Computed values

crystal, symmetry, case, method, remark, result
In2AlGa3P6, Cm, -, DFT-PBEsol, -, volume 22 Å³ per atom
Ag₂S₂Sr, P3̄m1, "Na dopant on a Sr site, 1-in-9 replacement", r2SCAN+SOC, -, substitution energy 3.2 eV
NiAuSn4, P4/mmm, "(101) surface, 3.7 Å film", BEEF-vdW, -, work function 4.4 eV
Ni₃RhSe₈, P3̄m1, "ultrathin sheet, 1L", r2SCAN+rVV10, -, cleavage energy 0.6 J/m²
Pt2Pd2Sn, -, "(100) film, about 9 Å thick ({100} on the underlying tetragonal axes)", DFT-PBEsol, -, density of states within about 0.2 eV of the Fermi level 0.722 states/eV per atom
MgO₁₀V₄, P1̄, "W dopant on a vanadium site (4-fold site), 1-in-8 replacement", r2SCAN0, -, calculated gap between filled and empty levels 3.210 eV; net spin moment of the cell 5 μB; largest spin moment on one atom 1.582 μB
Bi₅S₃SbTe₆, -, ultrathin sheet, DFT-HSE06, doubtful, electron affinity 4.4 eV
HfSe, I4₁md, "I dopant on a Se site, 1-in-18 replacement", DFT-r2SCAN, -, lattice constant a 3.569 Å; lattice constant c 12.30 Å; mean distance from the doped site to its 6 nearest neighbours 2.822 Å; change in volume per atom 1.208 %
Al₂O₆Sr₃, I4/mmm, "P dopant on an O site (next to 2 Al), 1-in-24 replacement", vdW-DF, doubtful: it includes the strain energy of another functional's geometry, substitution energy 7.5 eV
CoNiPdSi₆, P3m1, -, DFT-PBEsol, doubtful, density of states within about 0.4 eV of the Fermi level 0.213 states/eV per atom
HgInPSe, R3m, -, WC, doubtful: it includes the strain energy of another functional's geometry, formation energy -0.3 eV per atom
Cd₃SSe₂, P3m1, "In dopant on a Cd site (site 3 of 6), 1-in-18 replacement", DFT-r2SCAN, -, lattice constant a 4.296 Å; lattice constant c 21.04 Å; mean distance from the doped site to its 4 nearest neighbours 2.635 Å; change in volume per atom 1.107 %
AlCrMnTi(110) surface, F4̄3m, 4.2 Å thin film, optB86b-vdW+SOC, doubtful, work function 4.4 eV
CoCu₃Sc₄, P4/mmm, -, DFT-r2SCAN, -, volume 17 Å³ per atom
CGeSiSn(010) surface, Pmm2, 13.2 Å thin film, MACE-MPA-0 (machine-learned potential), -, surface energy 0.9 J/m²
Co₅NbSc₄, P4/mmm, -, DFT-PBEsol, -, net magnetic moment 0.2 μB per atom
Al₃LaO₆(001) surface, C2/c, 5.4 Å thin film, HISS, -, ionization potential 6.9 eV
Bi₄Sc₅Sn, I4/m, "Ag dopant on a Bi site, 1-in-12 replacement", DFT-PBEsol, -, substitution energy 1.8 eV
Cd2OTe, I-42d, -, DFT-PBEsol, -, density of states within about 0.2 eV of the Fermi level 0.136 states/eV per atom
CoZnO2, Pc, "neutral Zn-on-Co antisite, 32-atom cell", PBEsol+DMFT, -, largest lasting moment of a d shell in the paramagnet 2.849 μB; largest instantaneous moment of a d shell 2.876 μB
CdTe, Pbca, "(110) surface, 9.0 Å film", PET-OMat-S+D3(BJ) (machine-learned potential), -, surface energy 0.4 J/m²
Ni₂SnZr₂(100) surface, P4₂/mnm, 7.0 Å thin film, DFT-HSE06, -, work function 3.6 eV
K2CuVSe4, Fddd, "(100) surface, 6.9 Å film", DFT-r2SCAN, -, surface energy 0.8 J/m²
BiSc₅(100) surface, Cmmm, 4.5 Å thin film, DFT (LDA), -, work function 2.7 eV
AsPdY, P31m, -, DFT-HSE06, -, calculated gap between filled and empty levels 0.060 eV
B₈Co₃Fe₅, Cm, "Pd dopant on a Co site (site 1 of 2), 1-in-6 replacement", DFT-r2SCAN, doubtful, substitution energy 1.1 eV
As₂HfTi₂Zr, I4mm, -, PET-OMAD-S (machine-learned potential), -, elastic constant C44 59.17 GPa; Poisson's ratio (Hill average) 0.303; longitudinal speed of sound in a polycrystal 4.989 km/s; transverse speed of sound in a polycrystal 2.654 km/s; elastic Debye temperature 343.2 K
inverse Heusler CoFe₂Si, F4̄3m, "Ni dopant on a Co site, 1-in-8 replacement", MS0, doubtful: it includes the strain energy of another functional's geometry, substitution energy 0.1 eV
Au₄Fe, I4/mmm, -, DFT-PBEsol, -, formation energy 0.1 eV per atom
PtRh₈(110) surface, I4/mmm, 11.4 Å thin film, SevenNet-0 (machine-learned potential), -, surface energy 1.9 J/m²
In₈S₂Se₅Te, -, "neutral Se on the S site (site 2 of 2) in a sheet, calculated in a cell of 32 atoms", DFT-r2SCAN, -, height between the outermost atoms 5.642 Å; mean outward shift of the defect site's first shell of neighbours 0.026 Å; largest shift of a host atom 0.045 Å
Fe₄Ge₃Mn, Im3̄m, -, rVV10, -, net magnetic moment 0.4 μB per atom